Computed values

r2SCAN meta-GGA predicts that IrPt2Zn3 (Cmmm) has a lightness (L*) of 80, a color coordinate a* of 0.00, a CIE b* of 4 and a C* (CIELAB color) of 4.